Task: estimate the RPBE//rev-vdW-DF2 result for the reaction PF3* → PF2* + F* on Al/Co-terminated CoAl(110) (remark: not checked against measurements).
Answer: reaction energy with each species adsorbed separately -0.26 eV

Task: estimate the r2SCAN+rVV10//rev-vdW-DF2 result for IrHCl2(ads) → IrCl2(ads) + H(ads) on the Ir(111) surface (remark: this method puts whole depositions too far uphill; a bond is so stretched that an adsorbate may be little more than its pieces).
Answer: reaction energy with each species adsorbed separately 0.15 eV

Task: estimate the RPBE//rev-vdW-DF2 result for the reaction NH* + O* → OH* + N* on Mo/Si-terminated tetragonal MoSi2(110) (remark: not checked against measurements).
Answer: reaction energy with each species adsorbed separately 0.51 eV

Task: estimate the r2SCAN+rVV10//rev-vdW-DF2 result for the reaction SiO* → O* + Si* on Ru(0001) precovered with 15.7 Si per nm² (1.02 nm² cell) (remark: not checked against measurements; the layer is metastable).
Answer: reaction energy with each species adsorbed separately 0.08 eV

Q: What does rev-vdW-DF2//r2SCAN+rVV10 give for the reaction BuCCH → C6H9* + H* (by C-H scission; BuCCH = 1-hexyne) on bare (110) face of molybdenum (1.12 nm² cell) (remark: not checked against measurements)?
A: The energy change of reaction from isolated reactants to adsorbed products is -4.28 eV.

Task: estimate the optB88-vdW//rev-vdW-DF2 result for the reaction CH2C(O)CHC(CH2)O* → CH2CCHC(CH2)O* + O* on Si-terminated PtSi(011) (axes b < a < c) (remark: not checked against measurements; the surface itself rearranges).
Answer: reaction energy with each species adsorbed separately 0.33 eV

Q: What does optB88-vdW//rev-vdW-DF2 give for SiH4(ads) → SiH3(ads) + H(ads) on the W(110) surface (remark: not checked against measurements)?
A: The reaction energy with each species adsorbed separately is -0.35 eV.

Task: estimate the optB88-vdW//rev-vdW-DF2 result for CH3CH* → CH3* + CH* on Rh(211) (remark: not checked against measurements).
Answer: reaction energy with each species adsorbed separately -0.22 eV

Q: What does RPBE//rev-vdW-DF2 give for the elementary step CNH2* → NH2* + C* on NiAl(110) with mixed Al/Ni termination (remark: not checked against measurements)?
A: The reaction energy with each species adsorbed separately is -0.08 eV.

Task: estimate the optB88-vdW//r2SCAN+rVV10 result for the reaction butanal → C4H7O* + H* (by C-H scission, with the H going to the surface's N) on bare (100) face of TiN (1.16 nm² cell) (remark: not checked against measurements).
Answer: energy change of reaction from isolated reactants to adsorbed products -0.69 eV

Q: What does RPBE//rev-vdW-DF2 give for the decomposition of adsorbed AlH(N(CH3)2) to adsorbed Al(N(CH3)2) and an adsorbed hydrogen atom on the Al/Sc-terminated (111) surface of Al3Sc (remark: this method puts whole depositions too far uphill)?
A: The reaction energy with each species adsorbed separately is -0.30 eV.

Task: estimate the HSE06-D3(BJ)//r2SCAN+rVV10 result for the reaction SiCl2(g) → SiCl2* (addition to dangling bonds; the Si atom bridges the two sites) at the two atoms of one dimer (bare Ge and bare Ge) on clean Ge(001)-(2×1) (2.56 nm² cell) (remark: not checked against measurements).
Answer: reaction energy with the separated reactants as the zero of energy, to the product -2.24 eV

Task: estimate the RPBE//rev-vdW-DF2 result for the surface reaction CH3CHCHCCH_ads → CH3CCHCCH_ads + H_ads on IrAl(110), Al/Ir termination (remark: not checked against measurements).
Answer: reaction energy with each species adsorbed separately -0.06 eV

Q: What does HSE06-D3(BJ)//r2SCAN+rVV10 give for the reaction Br* + H* → HBr(g) (recombinative desorption) at an atom of a step's edge and the lower terrace's nearest (Si-Br and C-H) on H-precovered 4H-SiC(000-1) surface with bilayer steps, bare only where the reaction needs open sites (2.62 nm² cell) (remark: not checked against measurements; other bonds change too)?
A: The reaction energy ΔEr to the isolated products is 4.85 eV, the energy change of reaction up to the adsorbed products is 4.01 eV and the energy of desorption of the gaseous product is 0.84 eV.

Task: estimate the HSE06-D3(BJ)//r2SCAN+rVV10 result for the etch step NF3(g) → F (on 1 Si) + NF2 (on 1 Si) (NF3 breaking its N-F bond) on unpassivated Si(100) surface, p(2×2) reconstruction with buckled dimers (1.18 nm² cell) (remark: not checked against measurements; its electronic state is in doubt).
Answer: reaction energy from the separated reactants to the product, at the best site found -4.67 eV

Q: What does rev-vdW-DF2//r2SCAN+rVV10 give for the reaction Ru(tmm)(CO)3 → Ru(tmm)(CO)2* + CO (Ru(tmm)(CO)3 = tricarbonyl(trimethylenemethane)ruthenium) at a full inhibitor layer of butyl(dimethylamino)dimethylsilane (bound by SiMe2(nBu)(NMe2) + H* → SiC6H15* + C2H7N; 0.7 per nm²) on SiOCH, modeled as methylated amorphous SiO2 with 2.8 Si-CH3 and 1.4 OH per nm² (1.45 nm² cell) (remark: not checked against measurements; one patch of a glass that a learned potential made; the slab may have a lower form)?
A: The energy change of reaction from isolated reactants to adsorbed products is 1.45 eV and the reaction energy from the separated reactants to the separated products is 1.64 eV.

Q: What does optB88-vdW//rev-vdW-DF2 give for the elementary step Co(CO)3(NO)* + * → Co(CO)3* + NO* on Si-terminated CoSi2(111) (remark: this method puts whole depositions too far uphill)?
A: The reaction energy with each species adsorbed separately is -1.27 eV.

Q: What does RPBE//rev-vdW-DF2 give for the reaction Ti(N(CH3)2)2* → Ti(N(CH3)2)* + N(CH3)2* on Si/Ti-terminated C54-TiSi2(131) (axes a < b < c) (remark: this method puts whole depositions too far uphill)?
A: The reaction energy with each species adsorbed separately is 0.95 eV.

Q: What does r2SCAN+rVV10 give for the reaction O-H* + MoCl5 → O-MoCl4* + HCl at a full inhibitor layer of acetic acid (bound by AcOH + OH* → C2H3O2* + H2O; 4.1 per nm²), less one molecule per cell, on a-TiO2 (4.1 OH/nm²) (1.46 nm² cell) (remark: not checked against measurements; one patch of a glass that a learned potential made)?
A: The reaction energy from the separated reactants to the separated products is -0.97 eV.

Q: What does optB88-vdW//rev-vdW-DF2 give for formation of cyclo[CH(Si)CHCHCHCH]* and Cl* from cyclo[CH(SiCl)CHCHCHCH]* on the NiSi(111) facet with Ni/Si termination (remark: not checked against measurements)?
A: The reaction energy with each species adsorbed separately is -0.63 eV.

Task: estimate the r2SCAN+rVV10//rev-vdW-DF2 result for the reaction SiCH3* + H* → CH4* + Si* on Si-terminated NbSi2(10-12) (remark: not checked against measurements).
Answer: reaction energy with each species adsorbed separately 0.78 eV

Q: What does rev-vdW-DF2 give for CH3C(CH2)CH3(a) → CH3C(CH2)CH2(a) + H(a) on the Al-terminated (100) face of RuAl (remark: not checked against measurements)?
A: The reaction energy with each species adsorbed separately is -0.23 eV.

Q: What does optB88-vdW//rev-vdW-DF2 give for the reaction step RhCl(PF3)2* + Al(N(CH3)2)2* → Rh(PF3)2* + Al(N(CH3)2)2Cl* on RhAl(110) with both Al and Rh in the terminating layer (remark: this method puts whole depositions too far uphill)?
A: The reaction energy with each species adsorbed separately is -1.17 eV.

Q: What does RPBE//rev-vdW-DF2 give for SiClF2(a) → SiClF(a) + F(a) on the (110) face of CsCl-prototype RuSi terminated by both Ru and Si (remark: not checked against measurements)?
A: The reaction energy with each species adsorbed separately is 0.65 eV.